Rh2FeAl (P4/mmm) was studied in HSE06, where its E_f equals -1.0 eV per atom.

MgCuAl (Imma, #74) was studied in SevenNet-0 (machine-learned potential), where its cell volume per atom equals 16 Å³ per atom.

Within r²SCAN, MgY3N (Pm-3m) (remark: without LO-TO splitting) is found to have a maximum zone-center phonon frequency (no LO-TO splitting) of 328 cm⁻¹.

Within HSE06, ZrNbZn (I4mm, #107) is found to have an incompressibility of 111 GPa.

LiCuTe (F-43m, #216) was studied in PBEsol, where its lowest q = 0 optical phonon frequency ν_opt (minus sign if imaginary) equals 115.5 cm⁻¹ and its optical anisotropy Δn (n_e − n_o) equals 0.000.

Within HSE06, ZrMnAu4 (C2/m, #12) is found to have a magnetic moment of 0.8 μ_B/atom.

WGeSi (C2/m, #12) was studied in r²SCAN, where its N(E) within ~0.2 eV of E_F equals 0.108 states/eV per atom and its orientation-averaged ρλ product equals 47.94 10⁻¹⁶ Ω m².

Within v2-sregTM, RbPtO6Cl (P312, #149) (+0.5% uniaxial strain parallel to [0001]) is found to have a calculated bandgap of 1.9 eV.

Within PBEsol+DMFT, MnSiO3 (R-3, #148) (under biaxial strain of +1.6% in the (0001) plane) is found to have a largest screened d-shell local moment in the paramagnetic phase of 4.852 μ_B and a largest unscreened (instantaneous) d-shell local moment of 4.867 μ_B.

Within PET-OMat-S (machine-learned potential), Sr3Ag2Cu2P4 (P-3m1, #164) is found to have a second-order elastic constant C44 of 19.36 GPa, a polycrystalline Poisson's ratio ν (Hill average) of 0.312, a polycrystalline P-wave velocity of 4.333 km s⁻¹, a transverse wave speed c_T in a polycrystalline solid of 2.265 km s⁻¹ and a θ_D from elastic constants of 269.7 K.

TiAl3 (Pmmm, #47) was studied in r²SCAN, where its total EPC strength λ equals 0.303 and its electronic mean free path at T = 300 K equals 8.638 nm.

Within HLE17, CdCuZn2 (P4/mmm) (on the lattice of AgCuZn2) (remark: doubtful) is found to have an average band velocity magnitude at E_F of 12.89 10⁵ m/s.